DFT results

cubic HfO2 (Fm-3m); PBE; energy relative to the P21/c structure: 89.81 meV/atom